Crystal & Symmetry & System & Theory & Remark & Result \\
\hline
Mo$_{2}$YSbO$_{9}$ & C2/c, No. 15 & Cr$_\text{Mo}$, 8f site at (0.25, 0.19, 0.7) & r²SCAN with HSE06 band edges & further charges may be stable & number of unpaired electrons in the 0 charge state 0.00; number of unpaired electrons in the -1 charge state 1; number of unpaired electrons in the -2 charge state 2 \\
chalcopyrite MgSiAs$_{2}$ & - & P$_\text{Si}$, Δμ at the growth limit of lowest defect ΔH$_{f}$ & r²SCAN with HSE06 band edges & further charges may be stable & E$_{form}$ at the VBM (q = +1) 0.25 eV; E$_{form}$ at the VBM (q = 0) 1.70 eV; E$_{form}$ at the VBM (q = -1) 3.13 eV; E$_{form}$ at the VBM (q = -2) 5.37 eV; E$_{form}$ at the VBM (q = -3) 7.49 eV \\
ordered Cd$_{0.25}$Zn$_{0.75}$O & Pmn2$_{1}$, No. 31 & Ni$_\text{Zn}$, Wyck. 2a, frac. coords. 0 0.82 0.5 & r²SCAN with HSE06 band edges & further charges may be stable & (+/0) thermodynamic transition level above the valence band edge 1.42 eV; (+/0) thermodynamic transition level below the conduction band edge 0.57 eV \\
periclase (MgO) & - & Cu$_\text{Mg}$ & r²SCAN with HSE06 band edges & - & emission FWHM at 300 K for hole capture in charge state -1 0.74 eV \\
B2 CoTi & - & (100) slab, terminated by a half layer of Co over Ti & r2SCAN meta-GGA & - & isotropic surface stress f (tensile positive) 1.9 N/m \\
c-BN & - & Si$_\text{B}$-V$_\text{N}$ pair & HSE06 hybrid DFT & - & (2+/+) thermodynamic transition level above the valence band edge 2.60 eV; (2+/+) thermodynamic transition level below the conduction band edge 3.20 eV; (+/0) thermodynamic transition level above the valence band edge 2.87 eV; (+/0) thermodynamic transition level below the conduction band edge 2.93 eV; (0/-) thermodynamic transition level above the valence band edge 3.97 eV; (0/-) thermodynamic transition level below the conduction band edge 1.82 eV \\
Mn$_{2}$CaP$_{2}$ & I4/mmm, No. 139 & (001) slab, terminated by a half layer of Ca over P & r2SCAN meta-GGA & - & atom-projected moment m of the Mn atoms closest to the surface 3.54 μ_B \\
Ni2FePdO6 & R3 & (0001) surface, ending in Ni over 3 O & r2SCAN meta-GGA & - & vacuum work function 5.3 eV \\
NaPTeO$_{5}$ & P$\bar{1}$, No. 2 & (100) slab, terminated by TeO$_{2}$ over O, from the bulk band edges & HSE06 hybrid DFT & - & IP 7.0 eV \\
MoMnSr$_{2}$O$_{6}$ & I4/m, No. 87 & (001) slab, terminated by O over 2 Sr and, on the other side, terminated by MnMoO$_{4}$ over O & r²SCAN+U & - & surface energy averaged over both terminations 1.08 J/m2; mean surface stress (f$_{xx}$ + f$_{yy}$)/2 (tension positive) 1.6 N/m \\
MoN$_{2}$ & P6$_{3}$/mmc, No. 194 & (10$\bar{1}$2) slab, terminated by MoN$_{2}$ over MoN$_{2}$, from the bulk band edges & HSE06 hybrid DFT & - & E$_{vac}$ − E$_{CBM}$ 3.6 eV \\
IrMnBaO$_{6}$ & P312, No. 149 & (0001) slab, terminated by a half layer of Ba over 3 O, from the bulk band edges & HSE06 hybrid DFT & - & E$_{vac}$ − E$_{CBM}$ 2.2 eV \\
La2(SO4)3 & C2/c & (001) surface, ending in half a plane of O over O & r2SCAN meta-GGA & - & E$_{surf}$ 0.4 J/m2 \\
wurtzite AlN & - & Mg$_\text{Al}$ & DD-RSH-CAM & further charges may be stable & zero-phonon line energy E$_{ZPL}$ for capture of an electron by the defect with charge 0 5.11 eV; Franck–Condon shift for electron capture at charge 0 0.85 eV; average phonon energy ⟨ħω⟩ for electron trapping at a defect of charge 0 76 meV; Huang–Rhys factor (lower bound) for electron capture in the 0 charge state 11.2; classical barrier for electron capture by multiphonon emission at a center of charge 0 5.32 eV; vertical emission energy for radiative electron capture by the 0 state 4.26 eV \\
Ta$_{0.722}$Nb$_{0.278}$Si$_{2}$ & P6$_{2}$22, No. 180 & chemically disordered alloy & r2SCAN meta-GGA & - & alloy formation energy relative to the end members -0.8 meV per atom; ΔH$_{mix}$/[x(1 − x)] -0.012 eV per shared site; calculated density 8.15 g/cc; (V − V$_{Vegard}$)/V$_{Vegard}$ 0.0 % \\
brezinaite (Cr$_{3}$S$_{4}$) & C2/m, No. 12 & (001) slab, terminated by Cr over S & r2SCAN meta-GGA & - & vacuum work function 3.8 eV \\